DFT (PBEsol) gives Cs2InCl5 [P4/mmm] (-0.5% uniaxial strain along [100]) an energy relative to the unstrained cell of 0.053 meV/atom and a uniaxial stress, positive in tension of -0.099 GPa.
AM05 predicts that Na3GaI4 [I4/mmm] (+1.5% uniaxial strain along [110]) has an energy relative to the unstrained cell of 0.435 meV/atom and a uniaxial stress, positive in tension of 0.266 GPa.
PBEsol+D3(BJ) gives L12 TiPt3 [Pm-3m] (uniaxially strained by -2% along [110]) an energy relative to the unstrained cell of 7.533 meV/atom and a uniaxial stress, positive in tension of -8.747 GPa.
r2SCAN meta-GGA gives In3NP2 [P3m1] (biaxially strained by -0.8% in the (0001) plane) an energy relative to the unstrained cell of 1.541 meV/atom and a mean in-plane stress, positive in tension of -1.272 GPa.
r2SCAN meta-GGA predicts that Ca2Ni2O5 [P4/mmm] (biaxially strained by +3.6% in the (110) plane) has an energy relative to the unstrained cell of 25.23 meV/atom and a mean in-plane stress, positive in tension of 9.713 GPa.
PET-OMat-S (machine-learned potential) predicts that NdPt2SiGe [I4mm] (sheared by +1.2% between the [001] and [100] axes) has an energy relative to the unstrained cell of 0.541 meV/atom and a shear stress of 0.760 GPa.
rev-vdW-DF2 gives monoclinic As2Te3 ((100) in-plane biaxial strain of -2.4%, no out-of-plane cell relaxation) an energy relative to the unstrained cell of 10.96 meV/atom and a mean in-plane stress, positive in tension of -2.670 GPa.
OFR2 predicts that GaAl3N2P2 [P3m1] (biaxially strained by -0.75% in the (11-20) plane) has an energy relative to the unstrained cell of 1.318 meV/atom and a mean in-plane stress, positive in tension of -1.730 GPa.
GFN1-xTB (tight binding) predicts that ZrTi3Se12 [Cm] (+0.5% uniaxial strain along [100]) (remark: doubtful) has an energy relative to the unstrained cell of 0.356 meV/atom and a uniaxial stress, positive in tension of 1.265 GPa.
TPSS predicts that Ca2NCl [R-3m] (+1.5% shear strain between [1-100] and [11-20]) has an energy relative to the unstrained cell of 0.658 meV/atom and a shear stress of 0.704 GPa.
PET-MAD-S 1.6 (machine-learned potential) predicts that Ti2VNi3 [R-3m] (+2% uniaxial deformation along [1-100], cell otherwise fixed) has an energy relative to the unstrained cell of 4.512 meV/atom and a uniaxial stress, positive in tension of 5.598 GPa.
PET-OMat-S (machine-learned potential) gives PtNi7 [Cmmm] (biaxially strained by +1.6% in the (001) plane) an energy relative to the unstrained cell of 4.133 meV/atom and a mean in-plane stress, positive in tension of 3.441 GPa.
SevenNet-0 (machine-learned potential) predicts that Y2CuZn4Ga3 [P-4m2] (biaxially strained by -2% in the (100) plane) has an energy relative to the unstrained cell of 2.945 meV/atom and a mean in-plane stress, positive in tension of -1.355 GPa.
PET-OMat-S (machine-learned potential) predicts that H4MnAs3NS6 [R3] (biaxially strained by +1.5% in the (0001) plane) has an energy relative to the unstrained cell of 1.452 meV/atom and a mean in-plane stress, positive in tension of 0.779 GPa.
optB88-vdW predicts that PoBiBr [P3m1] (+3% uniaxial deformation along [11-20], cell otherwise fixed) has an energy relative to the unstrained cell of 5.210 meV/atom and a uniaxial stress, positive in tension of 1.461 GPa.
DFT (PBEsol) gives Cs2HgSe2 [C2/m] (biaxially strained by +2.4% in the (001) plane) an energy relative to the unstrained cell of 3.415 meV/atom and a mean in-plane stress, positive in tension of 0.582 GPa.
PET-MAD-S 1.6 (machine-learned potential) gives La2Pd4Al3Si [P-4m2] ((100) in-plane biaxial strain of +2.4%, no out-of-plane cell relaxation) an energy relative to the unstrained cell of 14.73 meV/atom and a mean in-plane stress, positive in tension of 4.837 GPa.
rev-vdW-DF2 gives MoO3-II [P21/m] (uniaxially strained by -1.5% along [100]) an energy relative to the unstrained cell of 1.568 meV/atom and a uniaxial stress, positive in tension of -2.505 GPa.
PET-OMAD-S (machine-learned potential) predicts that CuCo2Al3 [I4/mmm] (+2.25% shear strain between [100] and [001]) has an energy relative to the unstrained cell of 2.356 meV/atom and a shear stress of 2.853 GPa.
PET-OMat-S (machine-learned potential) predicts that Si4C3Ge [Pm] (sheared by +1.2% between the [100] and [010] axes) has an energy relative to the unstrained cell of 0.526 meV/atom and a shear stress of 1.115 GPa.
DFT (PBEsol) gives a freestanding sheet of Sn4Se3Te (both in-plane lattice constants changed by +1.5%) an energy relative to the unstrained cell of 3.961 meV/atom and a mean in-plane stress, positive in tension of 0.885 N/m.
r2SCAN meta-GGA gives Sc6MgZnO2 [Fm-3m] (+1.6% biaxial strain in the (110) plane, other dimensions held) (remark: doubtful) an energy relative to the unstrained cell of 6.632 meV/atom.
r2SCAN meta-GGA gives In3S4 [Cmmm] (uniaxially strained by -1% along [010]) (remark: doubtful) an energy relative to the unstrained cell of 0.703 meV/atom.
MACE-MPA-0 (machine-learned potential) gives Hf2InC MAX phase [P63/mmc] (-3% uniaxial strain along [1-100]) an energy relative to the unstrained cell of 11.72 meV/atom and a uniaxial stress, positive in tension of -7.142 GPa.
PET-OMat-S (machine-learned potential) gives L12 Pt3Ga [Pm-3m] (+6.75% shear strain between [110] and [001]) an energy relative to the unstrained cell of 19.10 meV/atom and a shear stress of 5.932 GPa.
DFT (PBEsol) predicts that CsNaBr2 [P4/nmm] (biaxially strained by +1.5% in the (001) plane) has an energy relative to the unstrained cell of 1.594 meV/atom and a mean in-plane stress, positive in tension of 0.461 GPa.
MACE-MPA-0 (machine-learned potential) gives antiperovskite Ti3AlN (+3.6% uniaxial deformation along [001], cell otherwise fixed) an energy relative to the unstrained cell of 13.01 meV/atom and a uniaxial stress, positive in tension of 7.912 GPa.
EAM (force field) predicts that PtCu3Al6 [P3m1] ((0001) in-plane biaxial strain of +2.4%, no out-of-plane cell relaxation) has an energy relative to the unstrained cell of 10.18 meV/atom and a mean in-plane stress, positive in tension of 3.815 GPa.
r2SCAN+D3(BJ) gives AgAlSe2 [P-4m2] (+3% biaxial strain in the (001) plane) an energy relative to the unstrained cell of 8.291 meV/atom and a mean in-plane stress, positive in tension of 1.807 GPa.
DFT (PBEsol) gives Hf2Co6B [Fm-3m] ((001) in-plane biaxial strain of +1.5%, no out-of-plane cell relaxation) an energy relative to the unstrained cell of 7.175 meV/atom and a mean in-plane stress, positive in tension of 6.905 GPa.
MACE-MPA-0 (machine-learned potential) predicts that ZrS [P4/nmm] (uniaxially strained by +1% along [100]) has an energy relative to the unstrained cell of 0.736 meV/atom and a uniaxial stress, positive in tension of 1.304 GPa.
Stillinger-Weber (force field) gives CdHgS2 [R3m] (biaxially strained by +1.5% in the (10-10) plane) an energy relative to the unstrained cell of 4.136 meV/atom and a mean in-plane stress, positive in tension of 1.745 GPa.